Calculated properties

Task: estimate the DFT-r2SCAN result for 1T-TiSe₂ (#164).
Answer: density of electronic states g(E) within roughly 0.4 eV on either side of the Fermi level 0.290 states/eV per atom

Q: What does DFT-PBEsol give for the point defect C_{P} (8-fold site) in triclinic La₂Cu₂P₃ (#2) (sublattice concentration 1/12)?
A: The density of electronic states g(E) within roughly 0.4 eV on either side of the Fermi level is 0.309 states/eV per atom.

Q: What does r²SCAN+SOC give for the point defect V_{Hf}⁰ (next to 5 Ge, 5 Hf and 5 Ti) in orthorhombic Hf₅Ti₅Ge₆ (#38) (calculated in a cell of 32 atoms)?
A: The density of electronic states g(E) within roughly 0.4 eV on either side of the Fermi level is 0.575 states/eV per atom.

Task: estimate the DFT-HSE06 result for the point defect V_{Cr}⁰ in C15 HfCr₂ (calculated in a cell of 24 atoms).
Answer: density of electronic states g(E) within roughly 0.4 eV on either side of the Fermi level 0.683 states/eV per atom

Task: estimate the r²SCAN+D3(BJ)-ATM+SOC result for W3Mo5 (Pmm2).
Answer: density of electronic states g(E) within roughly 0.4 eV on either side of the Fermi level 0.522 states/eV per atom

Task: estimate the vdW-DF2 result for V2CuAu3 (Pm).
Answer: density of electronic states g(E) within roughly 0.4 eV on either side of the Fermi level 0.958 states/eV per atom, spin polarization near the Fermi level 54.93 % and highest spin moment of any atom 1.889 μ_B

Q: What does GFN1-xTB (tight binding) give for Ti5MoSe8 (Pm) (middle pair)?
A: The density of electronic states g(E) within roughly 0.4 eV on either side of the Fermi level is 2.312 states/eV per atom.

Q: What does v2-sregTM give for Sr4Ir2NiPtGa8 (Cm)?
A: The density of electronic states g(E) within roughly 0.4 eV on either side of the Fermi level is 0.487 states/eV per atom.